Compound	System	Theory	Remark	Atoms-in-molecules (AIM) charge of the reacting W atom at the transition state [e]	Atoms-in-molecules (AIM) charge of the reacting Mo atom at the transition state [e]	Atoms-in-molecules (AIM) charge of the reacting C atom at the transition state [e]
clean (110) facet of W	reaction Mo(MeCp)(CO)2(NO) → Mo(MeCp)(CO)(NO)* + CO* (Mo(MeCp)(CO)2(NO) = dicarbonyl(methylcyclopentadienyl)(nitrosyl)molybdenum) at a full inhibitor layer of acetic acid (bound by AcOH → C2H3O2* + ½ H2; 7.4 per nm²), lateral cell area: 1.48 nm²	r2SCAN+rVV10	the inhibitors move aside, over an unknown barrier	0.39	1.43	1.21